- GaN(10-10), with one NH2 on each top Ga and one H on each top N, etch step *Ga + *NH2 + HF(g) + H2O(g) → *Ga-F + H2O(g) + NH3(g) (HF turning NH2 into NH3, with H2O as the proton's relay), 0.99 nm² cell: HSE06-D3(BJ)//r2SCAN+rVV10 (remark: not checked against measurements) co-adsorption energy of the two reactant molecules (negative if bound) -1.45 eV, energy of reaction for infinitely separated reactants and products -0.69 eV, E(separated products) − E(separated reactants) at the best site found -0.84 eV, adsorbed product complex energy with respect to the isolated reactants -1.16 eV
- α-cristobalite SiO2(101) with 4.9 NH2 per nm², etch step (*O)2Si(OH)2 + H2O(g) + H2O(g) → (*O)Si(OH)3 + *OH + H2O(g) (H2O breaking the Si-O back bond, with a second H2O as the proton's relay; once the site has reacted with 1 H2O), 1.63 nm² cell: r2SCAN+rVV10 (remark: not checked against measurements; the surface is metastable, as it has a lower form) co-adsorption energy of the two reactant molecules (negative if bound) -1.21 eV, energy of reaction for infinitely separated reactants and products 0.06 eV, E(separated products) − E(separated reactants) at the best site found -0.31 eV, adsorbed product complex energy with respect to the isolated reactants -0.71 eV
- hydrogen-passivated Si₀.₅Ge₀.₅(100)-2×1 surface with a single H bonded to every dimer atom, etch step (*Ge)(*Si)Ge(OH)2 + H2O(g) + H2O(g) → (*Ge)Ge(OH)3 + *SiH + H2O(g) (H2O breaking the Ge-Si back bond, with a second H2O as the proton's relay; once the site has reacted with 1 H2O), at the Ge that starts bonded to O at 1.79, O at 1.80, Si at 2.40 and Ge at 2.44 Å, whose 2.40 Å bond breaks, 1.22 nm² cell: RPBE//r2SCAN+rVV10 (remark: not checked against measurements; one random arrangement of the alloy) co-adsorption energy of the two reactant molecules (negative if bound) -0.45 eV, energy of reaction for infinitely separated reactants and products 0.44 eV, adsorbed product complex energy with respect to the isolated reactants 0.56 eV, energy required to desorb the volatile reaction product -0.12 eV
- amorphous Si3N4 with 4.3 NH2 and 4.3 NH per nm², etch step (*N)2(*NH)Si(NH2) + HF(g) + NH3(g) → (*N)(*NH)SiF(NH2) + *NH + NH3(g) (HF breaking the Si-N back bond (to *N), with NH3 as the proton's relay), at the Si that starts bonded to N at 1.71, N at 1.71, N at 1.81 and N at 1.85 Å, whose 1.81 Å bond breaks, 1.16 nm² cell: HSE06-D3(BJ)//r2SCAN+rVV10 (remark: not checked against measurements; a proton is already shared or passed in the adsorbed state; one patch of a glass that a learned potential made; one site of one small amorphous model; the surface is metastable, as it has a lower form) co-adsorption energy of the two reactant molecules (negative if bound) -1.60 eV